According to optB88-vdW//rev-vdW-DF2, CHOH/Mo3Si(110) (Si-terminated) (remark: the same calculation in rev-vdW-DF2 missed its lab check) has a formation energy w.r.t. CH4(g) + H2O(g) + H2(g) of 1.44 eV.
According to optB88-vdW//rev-vdW-DF2, CHCCHCHCHC* on Si-terminated IrSi(011) (setting with b < a < c) (remark: the same calculation in rev-vdW-DF2 missed its lab check) has an energy of formation from CH4(g) and H2(g) of 7.80 eV.
According to DFT (r2SCAN), F_O in a-InGaZnO4 (cooling rate 3 K/ps) (O site originally coordinated by Zn (1.97 Å) and three In (2.10, 2.27, 2.45 Å), E_F at the CBM, referenced to ½F2 and ½O2) (remark: a learned potential made the glass; not checked against measurements; one site in one model; includes a lasting rearrangement of the glass) has a defect formation energy, q = -1 of -0.26 eV.
According to hybrid DFT (HSE06), an O vacancy in amorphous In-Zn oxide (In:Zn = 1:1) (mean over 4 sites with 3 In + 1 Zn around the O site, Fermi level at the conduction band minimum, against ½O2) (remark: a learned potential made the glass; not checked against measurements) has a defect formation energy, q = +2 of 2.33 eV.